formula & case & theory & nearest Mo neighbor distance of the H solute [Å] & Bader charge of the H solute [e] & volume of the Voronoi polyhedron around the H solute [Å^3] \\
\hline
hydrogen at the Σ5 (210)[001] symmetric tilt grain boundary in bcc molybdenum & most stable site, solute coverage of 1 atom per 0.89 nm² & r²SCAN & 2.00 & -0.51 & 10.0 \\